Simulation summary

| Compound | Symmetry | Case | Theory | Result |
|---|---|---|---|---|
| UAsS | P4/nmm | neutral As vacancy, 24-atom cell | r2SCAN | near-Fermi-level density of states (DOS, window half-width ≈ 0.4 eV) 0.815 states/eV per atom; electron spin polarization in an energy window around EF 81.29 %; maximum local spin moment 2.597 Bohr magnetons |
| L12 Ni3Ge | - | - | TPSS | near-Fermi-level density of states (DOS, window half-width ≈ 0.4 eV) 0.670 states/eV per atom |
| BaAgAl3 | I4mm, No. 107 | neutral Al vacancy (4-fold site), 25-atom simulation cell | PBEsol | near-Fermi-level density of states (DOS, window half-width ≈ 0.4 eV) 0.456 states/eV per atom |
| Co7NiCu4 | P3m1, No. 156 | Pd substitutional on Co (site 4 of 7), 14.3% Pd substitution | WC | near-Fermi-level density of states (DOS, window half-width ≈ 0.4 eV) 0.805 states/eV per atom; electron spin polarization in an energy window around EF -44.97 %; total magnetic moment per cell 10.32 Bohr magnetons; maximum local spin moment 1.761 Bohr magnetons |